Simulation summary

* Ni3Pt2Co (space group Cm, no. 8): r2SCAN+rVV10 net magnetic moment μ 0.84 μB/atom
* Mn2B (space group I4/mcm), (100) surface, 7.5 Å film: r²SCAN net magnetic moment μ 1.51 μB/atom